zinc-blende ZnSe, Cl$_{Se}$–Li$_{Zn}$, trigonal C_3v center, charge q = 0 | RPBE at r²SCAN's lattice | Li–Cl bond length at the defect (64-site supercell, single k-point): 2.394 angstrom